Simulation summary

* SiOC(CH3)(CHC(CH3)(O)) adsorbed on Co/Si-terminated CoSi(100): rev-vdW-DF2 (remark: this method missed its lab check; some starts fell apart, so it may be short-lived) formation energy relative to CH4(g), H2O(g), SiH4(g) and H2(g) 3.18 eV
* RhO(MeCp) adsorbed on Rh(211): rev-vdW-DF2 (remark: this method missed its lab check) energy of formation from Rh(s), CH4(g), H2O(g) and H2(g) 4.74 eV
* interstitial O in amorphous In-Ga-Zn oxide (In:Ga:Zn = 5:1:3), at a site where it rests at charge 0 as a peroxide ion, with O bonded to In at 2.17 Å, In at 2.21 Å, and O bonded to Zn at 2.00 Å, Zn at 2.07 Å, Zn at 2.19 Å, Fermi level at the conduction band minimum, against ½O2: DFT (r2SCAN) (remark: a learned potential made the glass; not checked against measurements, and a related check on crystals missed; a single hole may be bound too weakly; one site in one model) E^f (q = -1) -0.31 eV
* chain-C6 adsorbed on Ru(0001), chain-C6: a chain of bare carbon atoms: optB88-vdW//rev-vdW-DF2 (remark: the same calculation in rev-vdW-DF2 missed its lab check) reaction energy of formation from gaseous CH4 and gaseous H2 9.26 eV
* N on O's site in amorphous InGaZnO4 (cooled at 3 K/ps), at an O site originally bonded to Zn at 1.99 Å, In at 2.03 Å, In at 2.05 Å, Fermi level at the conduction band minimum, against ½N2 and ½O2: DFT (r2SCAN) (remark: a learned potential made the glass; not checked against measurements, and a related check on crystals missed; one site in one model) E^f (q = +1) 5.67 eV, E^f (q = -1) 4.02 eV
* CH3NH surface species on an WSi2(112) slab (tetragonal, Si-terminated): optB88-vdW//rev-vdW-DF2 (remark: the same calculation in rev-vdW-DF2 missed its lab check) formation energy (gas-phase references: CH4, NH3, H2) -0.28 eV
* PF2O on the (0001) surface of cobalt: rev-vdW-DF2 (remark: this method missed its lab check) formation energy relative to H2O(g), PH3(g), HF(g) and H2(g) -2.79 eV
* substitutional chlorine impurity (Cl_O) in an amorphous oxide of In and Zn in the atomic ratio 2:1, at an O site originally bonded to Zn at 1.87 Å, In at 2.04 Å, Zn at 2.05 Å, Fermi level at the conduction band minimum, against ½Cl2 and ½O2: hybrid DFT (HSE06) (remark: a learned potential made the glass; not checked against measurements; one site in one model) E^f (q = +1) 0.79 eV, E^f (q = -1) 2.05 eV
* Mo adatom on B/Mo(110) at a precoverage of 23.2 B per nm², slab cell with a surface area of 1.12 nm²: r2SCAN+rVV10//rev-vdW-DF2 (remark: the same calculation in rev-vdW-DF2 missed its lab check on clean surfaces) formation energy referenced to solid Mo -0.66 eV, E_ads − E_ads(clean surface), positive if weaker -1.84 eV
* SiI2N(CH3)2 adsorbed on the Si-terminated C54 TiSi2(111) surface: RPBE//rev-vdW-DF2 (remark: the same calculation in rev-vdW-DF2 missed its lab check) formation energy, gas references CH4, NH3, SiH4, HI and H2 0.57 eV
* CH3N(CH)CCHN(CH2)CH2/δ-Ni2Si(100) (Ni-terminated, axes b < a < c): RPBE//rev-vdW-DF2 (remark: the same calculation in rev-vdW-DF2 missed its lab check) formation energy (gas-phase references: CH4, NH3, H2) 10.19 eV
* Al(C2H5)I adsorbed on Al-terminated Al3Ta(110): rev-vdW-DF2 (remark: this method missed its lab check) energy of formation from Al(s), CH4(g), HI(g) and H2(g) -0.75 eV